Computed values

Crystal; Case; Method; Remark; Result
unsupported (001) nanosheet comprising 2 cationic layers of m-HfO₂ (P21/c); F substituted for O at 2 F per O, 2 O replaced per 26 Å² on each face; r²SCAN+rVV10; not checked against measurements; "mean bond length of F bound to 1 cation (at the surface) 1.90 Å; mean Bader charge of F bound to 1 cation (at the surface) -0.66 e; mean bond length of F bound to 2 cations (at the surface) 2.08 Å; mean Bader charge of F bound to 2 cations (at the surface) -0.73 e; mean bond length of O bound to 3 cations (at the surface) 2.08 Å; mean Bader charge of O bound to 3 cations (at the surface) -1.30 e"
free-standing (111) slab of polar orthorhombic (Pca21) Hf₀.₅Zr₀.₅O₂ with 2 cation layers; c as the polar axis, Hf and Zr alternating plane by plane, 4 O removed from each face of the 45 Å² slab cell with 2 F added for each one; r²SCAN+rVV10; "not checked against measurements; it may have no barrier to the lower form; only metastable"; "mean bond length of F bound to 1 cation (at the polarization's positive face) 1.89 Å; mean Bader charge of F bound to 1 cation (at the polarization's positive face) -0.65 e; mean bond length of F bound to 2 cations (at the polarization's positive face) 2.13 Å; mean Bader charge of F bound to 2 cations (at the polarization's positive face) -0.74 e; mean bond length of F bound to 3 cations (at the polarization's positive face) 2.20 Å; mean Bader charge of F bound to 3 cations (at the polarization's positive face) -0.76 e"
a free-standing (100) film of 8 cation layers cut from tetragonal (P42/nmc) ZrO2; indexed on a 3.6 × 3.6 × 5.2 Å cell, with 1 × (O replaced by 2 F) on each face per 37 Å² cell; r²SCAN+rVV10; "not checked against measurements; it may have no barrier to the lower form; only metastable"; "mean bond length of F bound to 1 cation (at the surface) 1.91 Å; mean Bader charge of F bound to 1 cation (at the surface) -0.70 e; mean bond length of F bound to 2 cations (at the surface) 2.22 Å; mean Bader charge of F bound to 2 cations (at the surface) -0.79 e; mean bond length of O bound to 3 cations (at the surface) 2.11 Å; mean Bader charge of O bound to 3 cations (at the surface) -1.30 e"